Calculated properties

Compound & Symmetry & System & Functional & Result & measured \\
\hline
Cs2ThCl6 & Fm-3m, cubic & - & an optimally tuned hybrid with spin-orbit coupling & calculated band gap 8.6 eV & - \\
chromium monoxide & P42/mmc, tetragonal & - & r2SCAN+U & E_form -1.9 eV atom⁻¹ & - \\
Li6Co3O7 & P-31m, trigonal & - & r2SCAN & average volume per atom 9 Å3/atom & - \\
chalcopyrite zinc tin phosphide & I-42d, tetragonal & gap: HSE06, wavelength: 589, thickness: 500 & r2SCAN+rVV10 with independent particles and HSE06's gap & spread of the absorption onset energy E_onset between polarisations 0.01 eV; absorption coefficient at 589 nm 3.53 per μm; maximum theoretical power conversion efficiency (PCE) of a solar absorber layer 500 nm thick 26.2 %; IPA optical dielectric constant 9.90 & electronic permittivity = 8.08 (chalcopyrite, 300 K) \\
LaAl4 & I4/mmm & - & r2SCAN & E_form -0.4 eV atom⁻¹ & LaAl4 (β'): formation enthalpy = -176 kJ/mol \\
AuInO2 & R-3m, rhombohedral & - & r2SCAN+rVV10 & bulk modulus B 146 GPa & - \\
Sr7UGe8 & Cmm2, orthorhombic & - & PBE & average volume per atom 28 Å3/atom & - \\
SnRuS & Pmn21, orthorhombic & - & r2SCAN & average volume per atom 18 Å3/atom & - \\